Formula; Space group; Case; Functional; Result
Ca₂LaN; R3̄m; -; r²SCAN; energy of formation -0.68 eV/atom
K2BaBi3O9; P-3m1; -; r2SCAN+rVV10; "spin polarisation of the current, negative for the minority spin 0.00 %; root-mean-square Fermi velocity 11.46 10⁵ m/s; lowest plasma frequency of any direction 3.08 eV; resistivity times mean free path 48.8 10⁻¹⁶ Ω m²; resistivity times mean free path, along the best axis 44.8 10⁻¹⁶ Ω m²; resistivity times mean free path, along the worst axis 59.3 10⁻¹⁶ Ω m²"
MgGa₂S₄; R3̄m; -; r2SCAN+rVV10; bulk modulus 43 GPa
Ti₃PtC₂; P6₃/mmc; (101̄0) facet; r²SCAN; surface energy 2.03 J/m2